Computed values

Formula  Space group  Functional  Remark  E_form [eV per atom]
TiCrSe3  R3c  DFT (LDA)  doubtful: it includes the strain energy of another functional's geometry  -0.72